Calculated properties

F$_6$K$_3$Lu (space group #206) by r2SCAN → net moment 0.00 μB/atom
Al$_{16}$Li$_{16}$Se$_{39}$Zn$_8$ (space group #1) by r2SCAN+rVV10 → energy of formation -1.12 eV/atom
AlBr$_2$Cl$_4$Rh (space group #15) by r2SCAN+rVV10 → bulk modulus 24 GPa
AsOs$_3$Ti$_2$ (space group #164) by r2SCAN → calculated band gap 0.00 eV
AlF$_5$Mg (space group #15), (10$\bar{2}$)-oriented surface by r2SCAN → adsorption energy of CO by the try's functional -0.46 eV
CN$_4$Si$_2$ (space group #41), (100)-oriented surface by r2SCAN+rVV10 → ionization energy 6.80 eV
BeLiP (space group #129) by r2SCAN+rVV10 → density 2.01 g/cm³, energy above competing phases -127 meV/atom, cohesive energy 3.68 eV/atom; vs experimental value: density = 1.98 g/cm³ (anti-PbFCl type)
Ir$_2$Sb$_4$SnTe (space group #58), (010)-oriented surface by r2SCAN → surface energy 0.94 J/m2
Bi$_2$S$_2$Se (space group #12), (100)-oriented surface by r2SCAN+D4 → surface energy 0.17 J/m2
As$_2$O$_3$ (space group #34) by r2SCAN → density 3.91 g/cm³, energy above competing phases 6 meV/atom, cohesive energy 4.11 eV/atom; vs experimental value: As2O3 (cubic, Fd-3m): density = 3.87 g/cm³; As2O3 (arsenolite, Fd-3m): cohesive energy = 4.1007 eV per atom (0 K)
AlCdSbTe (space group #160) by HSE06+D3 → calculated band gap 0.00 eV
Bi$_2$Ir (space group #205), (100)-oriented surface, slab: large by BEEF-vdW, on RPBE's structures → adsorption energy of H by BEEF-vdW -0.04 eV, adsorption energy of S by BEEF-vdW -0.15 eV, adsorption energy of H less that of S by BEEF-vdW 0.11 eV
Hf$_4$InN$_3$ (space group #194), H$_{i}$ by r2SCAN → binding energy of one added H atom -0.27 eV, volume that one added H atom takes up 2.2 Å³, change of the cell's net moment with one H atom added 0.00 μB
KIn3Te5 (space group P213) by r2SCAN+rVV10 → energy of formation -0.59 eV/atom
Ba$_2$Gd$_2$O$_5$ (space group #99), (101)-oriented surface by r2SCAN+rVV10 → surface energy 0.80 J/m2
tetragonal LaO$_4$V by HSE06 → calculated least direct gap 4.60 eV
Hf$_3$N$_4$Zr$_2$ (space group #12), (101)-oriented surface by r2SCAN → surface energy 1.62 J/m2
Ce$_4$O$_5$ (space group #87) by r2SCAN → density 6.85 g/cm³, energy above competing phases 182 meV/atom, cohesive energy 6.56 eV/atom, states at Fermi level 0.40 per eV per atom
Lu$_5$S$_2$Se$_6$ (space group #212), (110)-oriented surface by r2SCAN+rVV10 → surface energy 0.73 J/m2
F$_{15}$LiTa$_2$Zn$_2$ (space group #13) by r2SCAN → volume 13.4 Å³/atom
CrO$_4$Sr (space group #88) by HSE06 → calculated least direct gap 3.93 eV
BaLa$_2$SSe$_4$Zn (space group #140) by r2SCAN+rVV10 → volume 26.4 Å³/atom
Ba$_4$Mo$_3$O$_{10}$ (space group #139) by r2SCAN → net moment 0.00 μB/atom
CsS$_4$Sc$_3$ (space group #166), (01$\bar{1}$8)-oriented surface by r2SCAN+rVV10 → work function 2.41 eV
Ge$_6$KN$_{10}$Si$_2$Te$_4$Zr$_{30}$ (space group #10) by r2SCAN → elongation of the equilibrium shape 1.03, flatness of the equilibrium shape 13.21, share of the equilibrium shape on its main form of face 88 %, mean surface energy of the equilibrium shape 0.31 J/m², sphericity of the equilibrium shape 0.37
HfGeO4 (space group P1) by HSE06 → calculated least direct gap 5.07 eV, calculated band gap with spin-orbit coupling 5.06 eV
Br$_2$F$_2$Pt (space group #65) by rev-vdW-DF2 → energy of formation -0.85 eV/atom
Bi$_2$O$_4$SeZr (space group #123) by r2SCAN → density 8.73 g/cm³, energy above competing phases 61 meV/atom, cohesive energy 5.02 eV/atom
KSe$_8$Ti$_5$ (space group #12) by r2SCAN → energy of formation -1.41 eV/atom
ThHfO4 (space group I41/a) by r2SCAN → net moment 0.00 μB/atom
AgInO$_{12}$Sr$_4$Te$_2$ (space group #2) by r2SCAN → energy of formation -2.12 eV/atom
BePdI4 (space group Ibam) by G0W0 with spin-orbit coupling → calculated band gap 2.73 eV